Calculated properties

Formula, Symmetry, System, Method, Remark, Result
InGa3P3Sb, Pm, +2.25% shear strain between [010] and [100], BEEF-vdW, without LO-TO splitting, highest zone-center phonon 327 cm⁻¹
In3GaAl2N6, P3m1, -2.4% biaxial strain in the (0001) plane, HSE06, -, lattice constant a 3.245 Å; lattice constant c 16.56 Å; density 6.070 g/cm³; mean distance to the nearest neighbour 1.959 Å; shortest distance from In to its first shell of neighbours 2.071 Å; longest distance from In to its first shell of neighbours 2.168 Å